Simulation summary

Rh(acac)(CO)2 adsorbed on Rh(111) precovered with 6.4 CH3 per nm² (1.57 nm² cell, acac: acetylacetonate) was studied in rev-vdW-DF2, where its shortest bond from adsorbate Rh to surface Rh equals 2.70 Å, its shortest bond from adsorbate C to surface Rh equals 1.92 Å, its longest C-C bond length within the adsorbate equals 1.51 Å, its Rh-O bond length within the adsorbate equals 2.07 Å, its longest C-O bond length within the adsorbate equals 1.28 Å and its longest Rh-C bond length within the adsorbate equals 2.04 Å.